DFT results

ZnCdMg₄O₆ in #164, [0001] axis strained uniaxially by -0.8% by mBJ → calculated energy band gap 3.8 eV
CdTl₂GeS₄ in #121 by DFT-r2SCAN → calculated energy band gap 1.3 eV
B19 MoRh in Pmma, +1.2% uniaxial strain along [010] by HISS → calculated energy band gap 0.0 eV; vs measured: unstrained MoRh (phase not stated): band gap 0 eV (a metal, no gap)
HfTeHBr in #160 by r2SCAN+D3(BJ) → calculated energy band gap 1.8 eV
PdNiGe in P4/nmm by HISS → calculated energy band gap 0.0 eV
Ta₂VTiO₈ in #44 by DFT-HSE06 (remark: doubtful) → calculated energy band gap 0.8 eV
Ba4AlGaTe8 in Pm by DFT-HSE06 → calculated energy band gap 0.0 eV
ZrTi5C6 in P4/mmm by DFT-r2SCAN → calculated energy band gap 0.0 eV